Computed values

Crystal  Space group  System  Method  Remark  Transition level above valence band (+2/+1) [eV]  Pressure coefficient of the transition level's height above the valence band (+2/+1) [meV/GPa]  Pressure coefficient of the transition level's depth below the conduction band (+2/+1) [meV/GPa]
diamond cubic Si  Fd-3m  Sb on Si's site next to Te on Si's site, in its lowest form at each charge  DD-r2SCAN  the pair may not be bound  0.27  -10  -7